Simulation summary

We ran WC on the neutral Al_Co defect in CoAl₃ [Cmcm, orthorhombic] (aluminum-rich, 24 atoms/cell) (remark: doubtful: it includes the strain energy of another functional's geometry) and found that its defect formation energy is 0.9 eV.
When the neutral Hᵢ defect in Cu₇BiO₁₂ [Im3̄, cubic] (40-atom cell, μi = μi(pure element)) is calculated with r2SCAN+D3(BJ), the defect formation energy is -0.9 eV.